Calculated properties

Calculations on the etch step (*O)2SiF2 + HF(g) + HF(g) → (*O)SiF3 + *OH + HF(g) (HF breaking the Si-O back bond, with a second HF as the proton's relay; once the site has reacted with 1 HF) on a-SiO2 with a free-OH surface coverage of 1.4 groups/nm² (cleavage of the 1.60 Å bond of the Si initially coordinated by F at 1.58 and 1.58 Å and O at 1.59 and 1.60 Å, cell area 1.45 nm²) with r²SCAN+rVV10 (remark: one patch of a glass that a learned potential made; one site of one small amorphous model; the surface is metastable, as it has a lower form) yield a vacuum-referenced energy of the slab's highest occupied state after reaction and desorption of any volatile product of -8.14 eV, a vacuum-referenced energy of the slab's lowest unoccupied state after reaction and desorption of any volatile product of -2.17 eV and a post-reaction outward dipole of the simulation cell minus that of the pre-reaction surface (any gas-phase product excluded) of 0.09 e Å.